Calculated properties

r²SCAN+rVV10 predicts that the reaction SiCl2(g) → SiCl2* (addition to dangling bonds; the Si atom bridges the two sites) at neighbouring atoms of two dimers in one row (bare Si and bare Si) on clean Si(001)-2x1 (2.36 nm² cell) (remark: a state with two lone dangling bonds may have a lower, spin-polarized form) has a difference in zero-point energy between the product and the separated reactants (product minus reactants) of 0.07 eV.